First-principles data

Li₃CaB₆C₆ in P3̄1m by DFT (r2SCAN) -> bulk modulus 141 GPa
Cu₈ZnCoTa₆O₂₄ in R3 by r2SCAN+U -> bulk modulus 185 GPa
DyCu₂Al₃ in P6/mmm by DFT (r2SCAN) -> bulk modulus 110 GPa
Li₂CuTaTe₄ in P4̄2m by DFT (r2SCAN) -> bulk modulus 12 GPa
HgCd₂BeTe₄ in I4̄2m by r2SCAN+rVV10 -> bulk modulus 47 GPa
chalcopyrite In₀.₅Ga₀.₅P by DFT (r2SCAN) -> bulk modulus 77 GPa
GeS (germanium monosulfide) in Cmc2₁ by r2SCAN+D4 -> bulk modulus 27 GPa [measured: GeS (alpha-SnS type, Pnma): bulk modulus = 40.7 GPa]
HfPt₂Be₈ in R3m by DFT (PBEsol) -> bulk modulus 153 GPa